Simulation summary

nitrogen vacancy (V_N) in the vicinity of the HfO2/GaN(0001) interface (3.5-Å depth in GaN relative to interface 2, (000-1) (N-polar) GaN face adjoining HfO2, bonded to 4 Ga atoms) was studied in HISS (remark: one site in one model; shallow levels aren't counted), where its stable charge with the Fermi level at the VBM of GaN equals 3 e and its stable charge with the Fermi level at the CBM of GaN equals -1 e.

an N dangling bond (backed by two Si) near the interface of Si3N4 on the polar faces of GaN (5.3 Å into the amorphous Si3N4 from interface 1, the Ga face, (0001), of GaN against Si3N4) was studied in HSE06 (remark: one site in one model; shallow levels aren't counted), where its stable charge with the Fermi level at the VBM of GaN equals 1 e and its stable charge with the Fermi level at the CBM of GaN equals -1 e.